{"compound": "monoclinic HfO₂", "space_group": "P2₁/c, #14", "system": "Sc dopant on a Hf site (ScHf), charge +1, spin 1, about C1 symmetry, nucleus: O with 3 Hf at 2.04 to 2.14 Å, 2.71 Å from the atom with the most spin", "method": "HSE06", "remark": "a lower, rearranged state exists", "¹⁷O isotropic hyperfine coupling constant [MHz]": -3.02, "A_dip(¹⁷O) (A∥ = A_iso + 2A_dip) [MHz]": -3.31, "¹⁷O quadrupole coupling constant [MHz]": 0.65, "η_Q": 0.80, "spin density integrated over the atom's Voronoi cell [electrons]": 0.037, "net s-electron spin within the atom's projector augmented-wave sphere [electrons]": 0.001}